Simulation summary

Pd2Se3, neutral Se-on-Pd antisite in a sheet, palladium-rich, 20 atoms/cell by HSE06 (remark: doubtful: it includes the strain energy of another functional's geometry) -> formation enthalpy 3.25 eV
tetragonal Cs2CdGeTe4(100) slab (I-42m, no. 121), 18.0 Å thick film by r2SCAN -> surface energy σ 0.19 J m-2
monoclinic NbMo5 (C2/m, no. 12) by PET-OMAD-S (machine-learned potential) -> Hill-averaged shear modulus GH 84.46 GPa, Young's modulus (Voigt–Reuss–Hill average) 227.0 GPa, Poisson's ratio (Voigt–Reuss–Hill average) 0.344, polycrystalline longitudinal sound velocity 5.919 km/s, transverse sound velocity vt of the polycrystalline aggregate 2.888 km/s, Debye temperature derived from elastic moduli 386.1 K
Ag8Al (I4/mmm) by PET-OMAD-S (machine-learned potential) -> atomic volume 16.4 A^3/atom